Simulation summary

| Formula | Case | Method | Remark | Mean initial-state O 1s binding-energy shift (of the 4 bonded to 3 In and 1 Ga, relative to the mean of all) [eV] | Mean initial-state O 1s binding-energy shift (of the 4 bonded to 3 In and 1 Zn, relative to the mean of all) [eV] | Mean initial-state O 1s binding-energy shift (of the 9 bonded to 1 In and 2 Ga, relative to the mean of all) [eV] | Mean initial-state O 1s binding-energy shift (of the 15 bonded to 1 In, 1 Ga and 1 Zn, relative to the mean of all) [eV] | Mean initial-state O 1s binding-energy shift (of the 7 bonded to 1 In, 1 Ga and 2 Zn, relative to the mean of all) [eV] | Mean initial-state O 1s binding-energy shift (of the 5 bonded to 1 In and 2 Zn, relative to the mean of all) [eV] |
|---|---|---|---|---|---|---|---|---|---|
| low-density a-InGaZnO4 (ρ = 5.24 g/cm³) | 96 O atoms, defect-free, quenched sample 6 | r²SCAN | not checked against measurements; a learned potential made the glass | 0.30 | 0.19 | 0.23 | -0.26 | -0.05 | -0.54 |